formula, theory, lowest-energy charge state for a mid-gap Fermi level [e], maximum stable charge state [e], "stable charge state, min. [e]"
Cl replacing one S atom in isolated 1L puckered SnS, dielectric-dependent range-separated hybrid r2SCAN, 1, 1, -1